DFT results

r2SCAN predicts that Ag2CoCr2S6 (C2/m, No. 12) (absolute temperature 600 K) (remark: metallic, and in good metals electrons carry most of the heat; the lattice part leaves out scattering by electrons, so may be too high) has a κ_L,a of 2.9 W m⁻¹ K⁻¹, a κ_ph ∥ b of 3.0 W m⁻¹ K⁻¹ and a lattice part of the thermal conductivity along c of 3.0 W m⁻¹ K⁻¹.

r2SCAN+U gives La3CoO6 (Cmc21) (at 300 K) a κ_L,a of 2.5 W m⁻¹ K⁻¹, a κ_ph ∥ b of 2.2 W m⁻¹ K⁻¹ and a lattice part of the thermal conductivity along c of 3.7 W m⁻¹ K⁻¹.

r2SCAN predicts that Ca3UO6 (R-3) (at 600 K) has a lattice thermal conductivity of 3.2 W m⁻¹ K⁻¹, a monoisotopic lattice thermal conductivity of 3.2 W m⁻¹ K⁻¹, a lattice thermal conductivity of a polycrystal with 100 nm grains of 2.6 W m⁻¹ K⁻¹, a lattice thermal diffusivity of 1.3 mm²/s, a C_V of 2.57 MJ/(m³ K) and a C_v-weighted anharmonic phonon linewidth as % of frequency of 3.8.

r2SCAN+rVV10 gives Ba2Ca2P2O (I4/mmm, No. 139) (absolute temperature 600 K) a lattice thermal conductivity of 2.2 W m⁻¹ K⁻¹, a monoisotopic lattice thermal conductivity of 2.2 W m⁻¹ K⁻¹, a lattice thermal conductivity of a polycrystal with 100 nm grains of 1.6 W m⁻¹ K⁻¹, a lattice thermal diffusivity of 1.4 mm²/s, a C_V of 1.60 MJ/(m³ K) and a C_v-weighted anharmonic phonon linewidth as % of frequency of 4.9.

r2SCAN gives BaZrWO6 (P-31c, No. 163) (absolute temperature 600 K) a κ_L,a of 1.6 W m⁻¹ K⁻¹, a κ_ph ∥ b of 1.6 W m⁻¹ K⁻¹ and a lattice part of the thermal conductivity along c of 0.96 W m⁻¹ K⁻¹.

r2SCAN gives Ti4GeSi7 (P-1, No. 2) (absolute temperature 600 K) (remark: metallic, and in good metals electrons carry most of the heat; by PBEsol, their part is 39 W/(m K) at 300 K; the lattice part leaves out scattering by electrons, so may be too high) a lattice thermal conductivity of 7.7 W m⁻¹ K⁻¹, a monoisotopic lattice thermal conductivity of 8.0 W m⁻¹ K⁻¹, a lattice thermal conductivity of a polycrystal with 100 nm grains of 6.0 W m⁻¹ K⁻¹, a lattice thermal diffusivity of 2.8 mm²/s, a C_V of 2.76 MJ/(m³ K) and a C_v-weighted anharmonic phonon linewidth as % of frequency of 1.1.

r2SCAN+rVV10 predicts that AgMnInTe3 (Cm, No. 8) (absolute temperature 300 K) has a κ_L,a of 1.7 W m⁻¹ K⁻¹, a κ_ph ∥ b of 2.0 W m⁻¹ K⁻¹ and a lattice part of the thermal conductivity along c of 1.6 W m⁻¹ K⁻¹.

r2SCAN gives Er3Cu3Sb4 (I-43d, No. 220) (absolute temperature 600 K) a lattice thermal conductivity of 1.0 W m⁻¹ K⁻¹, a monoisotopic lattice thermal conductivity of 1.0 W m⁻¹ K⁻¹, a lattice thermal conductivity of a polycrystal with 100 nm grains of 0.83 W m⁻¹ K⁻¹, a lattice thermal diffusivity of 0.53 mm²/s, a C_V of 1.92 MJ/(m³ K) and a C_v-weighted anharmonic phonon linewidth as % of frequency of 3.1.

r2SCAN+rVV10 gives Bi2Se2S (R-3m, No. 166) (absolute temperature 300 K) a κ_L,a of 3.1 W m⁻¹ K⁻¹, a κ_ph ∥ b of 3.1 W m⁻¹ K⁻¹ and a lattice part of the thermal conductivity along c of 0.94 W m⁻¹ K⁻¹.

r2SCAN gives BaAg2O4 (I41/a, No. 88) (absolute temperature 300 K) a lattice thermal conductivity of 9.7 W m⁻¹ K⁻¹, a monoisotopic lattice thermal conductivity of 9.7 W m⁻¹ K⁻¹, a lattice thermal conductivity of a polycrystal with 100 nm grains of 5.6 W m⁻¹ K⁻¹, a lattice thermal diffusivity of 4.3 mm²/s, a C_V of 2.23 MJ/(m³ K) and a C_v-weighted anharmonic phonon linewidth as % of frequency of 1.6.

r2SCAN+U predicts that Cr3B7O13Br (F-43c, No. 219) (absolute temperature 600 K) has a lattice thermal conductivity of 3.4 W m⁻¹ K⁻¹, a monoisotopic lattice thermal conductivity of 3.4 W m⁻¹ K⁻¹, a lattice thermal conductivity of a polycrystal with 100 nm grains of 2.9 W m⁻¹ K⁻¹, a lattice thermal diffusivity of 0.94 mm²/s, a C_V of 3.61 MJ/(m³ K) and a C_v-weighted anharmonic phonon linewidth as % of frequency of 8.0.

r2SCAN+rVV10 predicts that W2Se3S (P-6m2, No. 187) (absolute temperature 300 K) has a lattice thermal conductivity of 52 W m⁻¹ K⁻¹, a monoisotopic lattice thermal conductivity of 61 W m⁻¹ K⁻¹, a lattice thermal conductivity of a polycrystal with 100 nm grains of 18 W m⁻¹ K⁻¹, a lattice thermal diffusivity of 28 mm²/s, a C_V of 1.88 MJ/(m³ K) and a C_v-weighted anharmonic phonon linewidth as % of frequency of 0.19.

r2SCAN predicts that Sr3AlN3 (P63/m, No. 176) (absolute temperature 600 K) has a κ_L,a of 2.2 W m⁻¹ K⁻¹, a κ_ph ∥ b of 2.2 W m⁻¹ K⁻¹ and a lattice part of the thermal conductivity along c of 3.4 W m⁻¹ K⁻¹.

r2SCAN+U gives MnSO4 (Pmn21) (at 300 K) a lattice thermal conductivity of 2.8 W m⁻¹ K⁻¹, a monoisotopic lattice thermal conductivity of 2.8 W m⁻¹ K⁻¹, a lattice thermal conductivity of a polycrystal with 100 nm grains of 2.3 W m⁻¹ K⁻¹, a lattice thermal diffusivity of 1.2 mm²/s, a C_V of 2.37 MJ/(m³ K) and a C_v-weighted anharmonic phonon linewidth as % of frequency of 2.8.

r2SCAN predicts that potassium strontium orthovanadate (P212121, No. 19) (absolute temperature 300 K) has a lattice thermal conductivity of 1.5 W m⁻¹ K⁻¹, a monoisotopic lattice thermal conductivity of 1.5 W m⁻¹ K⁻¹, a lattice thermal conductivity of a polycrystal with 100 nm grains of 1.4 W m⁻¹ K⁻¹, a lattice thermal diffusivity of 0.72 mm²/s, a C_V of 2.12 MJ/(m³ K) and a C_v-weighted anharmonic phonon linewidth as % of frequency of 3.1.

r2SCAN+U predicts that TlCrP2O7 (P21/c, No. 14) (absolute temperature 300 K) has a κ_L,a of 1.3 W m⁻¹ K⁻¹, a κ_ph ∥ b of 1.4 W m⁻¹ K⁻¹ and a lattice part of the thermal conductivity along c of 1.6 W m⁻¹ K⁻¹.